Calculations on K5BrCl4 (space group R-3m) with r2SCAN+rVV10 yield a mean Bader basin volume (K) of 21.4 Å³, a mean Bader basin volume (Br) of 45.9 Å³ and a mean Bader basin volume (Cl) of 39.6 Å³.

With r2SCAN+U, we obtain for AgPdCrO4 (space group #74) a mean Bader basin volume (Ag) of 18.6 Å³, a mean Bader basin volume (Pd) of 11.9 Å³, a mean Bader basin volume (Cr) of 8.0 Å³ and a mean Bader basin volume (O) of 11.2 Å³.

With r2SCAN+rVV10, we obtain for C15H13Br2ClN2O3 (space group #2) a mean Bader basin volume (C) of 9.7 Å³, a mean Bader basin volume (H) of 5.5 Å³, a mean Bader basin volume (O) of 16.1 Å³, a mean Bader basin volume (N) of 11.9 Å³, a mean Bader basin volume (Br) of 37.3 Å³ and a mean Bader basin volume (Cl) of 28.7 Å³.

With r2SCAN+U+rVV10, we obtain for MoCl4 (space group #162) a mean Bader basin volume (Mo) of 12.6 Å³ and a mean Bader basin volume (Cl) of 28.2 Å³.